PtNi3GeSi3 (Pm); DFT (PBEsol); lattice constant a: 5.268 Å; lattice constant b: 3.423 Å; lattice constant c: 5.745 Å; density: 8.464 g/cm³; mean distance to the nearest neighbour: 2.321 Å; β of the conventional cell: 90.16 °
ScGaAl2N4 (Pm, no. 6); DFT (PBE); lattice constant a: 5.124 Å; lattice constant b: 3.245 Å; lattice constant c: 5.698 Å; density: 3.938 g/cm³; mean distance to the nearest neighbour: 1.927 Å; β of the conventional cell: 90.10 °
InAlAsSb (R3m, no. 160), ε_biax = -1.2% in the (0001) plane; DFT (PBE); lattice constant a: 4.344 Å; lattice constant c: 21.54 Å; density: 4.790 g/cm³; mean distance to the nearest neighbour: 2.575 Å; shortest distance from Al to its first shell of neighbours: 2.477 Å; longest distance from Al to its first shell of neighbours: 2.673 Å
Hf3Ir (P63/mmc), at 5 GPa; DFT (PBEsol); lattice constant a: 5.869 Å; lattice constant c: 4.934 Å; density: 16.42 g/cm³; mean distance to the nearest neighbour: 2.854 Å; mean distance from the Ir site to its 12 nearest neighbours: 2.947 Å
Gd3CoAu5 (R-3); PBE+U; lattice constant a: 8.558 Å; lattice constant c: 18.35 Å
Fe2RuPd2Ni3 (Pmm2, no. 25), ε_biax = +1.5% in the (010) plane; DFT (PBE); lattice constant a: 3.784 Å; lattice constant b: 3.745 Å; lattice constant c: 7.311 Å; density: 9.643 g/cm³; mean distance to the nearest neighbour: 2.558 Å; shortest distance from Ni to its first shell of neighbours: 2.503 Å
NaBaZrBiO6 (F-43m, no. 216); DFT (PBEsol); lattice constant a: 8.311 Å; density: 6.439 g/cm³; mean distance to the nearest neighbour: 2.244 Å; shortest distance from O to its first shell of neighbours: 2.067 Å; longest distance from O to its first shell of neighbours: 2.088 Å
SiGe (C2/c, no. 15); DFT (PBE); lattice constant a: 7.921 Å; lattice constant b: 7.919 Å; lattice constant c: 6.854 Å; density: 3.810 g/cm³; mean distance to the nearest neighbour: 2.397 Å; β of the conventional cell: 125.2 °
Cd4SSeTe2 (Pm, no. 6), at 2 gigapascals; DFT (PBEsol); lattice constant a: 7.115 Å; lattice constant b: 4.341 Å; lattice constant c: 7.505 Å; density: 5.844 g/cm³; mean distance to the nearest neighbour: 2.592 Å; shortest distance from S to its first shell of neighbours: 2.491 Å
ZrMoN2 (R-3m), -0.75% biaxial strain in the (10-10) plane; DFT (PBE); lattice constant a: 3.213 Å; lattice constant c: 14.92 Å; density: 8.102 g/cm³; mean distance to the nearest neighbour: 2.221 Å; shortest distance from Zr to its first shell of neighbours: 2.231 Å; longest distance from Zr to its first shell of neighbours: 2.241 Å
KBiHf2O6 (Pmm2, no. 25); DFT (PBE); lattice constant a: 4.119 Å; lattice constant b: 8.343 Å; lattice constant c: 4.183 Å; density: 8.098 g/cm³; mean distance to the nearest neighbour: 2.155 Å
BaSrZr2O6 (P4/mmm, no. 123), ε_biax = +0.75% in the (001) plane; DFT (PBEsol); lattice constant a: 4.189 Å; lattice constant c: 8.284 Å; density: 5.751 g/cm³; mean distance to the nearest neighbour: 2.248 Å; shortest distance from Sr to its first shell of neighbours: 2.908 Å; longest distance from Sr to its first shell of neighbours: 2.962 Å
PbSnSSe (P-6m2, no. 187), at 1 gigapascals; r2SCAN+rVV10; lattice constant a: 3.814 Å; lattice constant c: 21.24 Å; density: 5.424 g/cm³; mean distance to the nearest neighbour: 2.678 Å; shortest distance from Sn to its first shell of neighbours: 2.704 Å; longest distance from Sn to its first shell of neighbours: 2.704 Å
TiNbO4 (Pmn21), -2.4% biaxial strain in the (100) plane; DFT (PBEsol); lattice constant a: 3.010 Å; lattice constant b: 9.242 Å; lattice constant c: 4.623 Å; density: 5.288 g/cm³; mean distance to the nearest neighbour: 1.952 Å; shortest distance from O to its first shell of neighbours: 1.933 Å
MoReS3Se (P3m1, no. 156), ε_biax = +2.4% in the (0001) plane; PBE+D3(BJ); lattice constant a: 3.248 Å; lattice constant c: 23.96 Å; density: 6.940 g/cm³; mean distance to the nearest neighbour: 2.425 Å; shortest distance from S to its first shell of neighbours: 2.374 Å; longest distance from S to its first shell of neighbours: 2.422 Å
AgBiSSe (P21/m, no. 11); DFT (PBEsol); lattice constant a: 6.724 Å; lattice constant b: 4.060 Å; lattice constant c: 7.026 Å; density: 7.903 g/cm³; mean distance to the nearest neighbour: 2.770 Å; β of the conventional cell: 110.4 °
AlB2N2P (Cm, no. 8); rVV10; lattice constant a: 5.216 Å; lattice constant b: 7.249 Å; lattice constant c: 4.951 Å; density: 2.168 g/cm³; mean distance to the nearest neighbour: 1.602 Å; β of the conventional cell: 118.3 °
Pb3F5I (Cmc21), at 1.5 GPa; DFT (PBEsol); lattice constant a: 4.227 Å; lattice constant b: 7.306 Å; lattice constant c: 22.09 Å; density: 8.214 g/cm³; mean distance to the nearest neighbour: 2.520 Å; shortest distance from Pb to its first shell of neighbours: 2.302 Å
Nb3AlC2 (P63/mmc, no. 194), uniaxial [0001] strain of -1%; DFT (PBEsol); lattice constant a: 3.106 Å; lattice constant c: 18.86 Å; density: 6.949 g/cm³; mean distance to the nearest neighbour: 2.284 Å; shortest distance from C to its first shell of neighbours: 2.160 Å; longest distance from C to its first shell of neighbours: 2.220 Å
SrNi2Al9 (P6/mmm, no. 191); DFT (PBE); lattice constant a: 7.913 Å; lattice constant c: 3.935 Å
LiTaF3 (P63/mmc, no. 194), uniaxial [1-100] strain of -1.6%; DFT (PBEsol); lattice constant a: 5.425 Å; lattice constant c: 6.604 Å; density: 4.761 g/cm³; mean distance to the nearest neighbour: 1.873 Å; shortest distance from Li to its first shell of neighbours: 1.809 Å; longest distance from Li to its first shell of neighbours: 1.811 Å
ZnTa2O6 (P42/mnm); DFT (PBE); lattice constant a: 4.800 Å; lattice constant c: 9.258 Å; density: 8.145 g/cm³; mean distance to the nearest neighbour: 2.009 Å; shortest distance from O to its first shell of neighbours: 1.990 Å; longest distance from O to its first shell of neighbours: 2.160 Å
Zr2Ir (I4/mcm, no. 140), ε_biax = +0.5% in the (001) plane; DFT (r2SCAN); lattice constant a: 6.536 Å; lattice constant c: 5.765 Å; density: 10.10 g/cm³; mean distance to the nearest neighbour: 2.813 Å; shortest distance from Zr to its first shell of neighbours: 2.813 Å; longest distance from Zr to its first shell of neighbours: 3.671 Å; vs expt.: unstrained Zr2Ir (I4/mcm): a = 6.512, c = 5.673 Å
Sn2TiGeS4Se4 (C2, no. 5); DFT (r2SCAN); lattice constant a: 8.330 Å; lattice constant b: 10.01 Å; lattice constant c: 8.233 Å; density: 3.881 g/cm³; mean distance to the nearest neighbour: 2.323 Å; β of the conventional cell: 91.37 °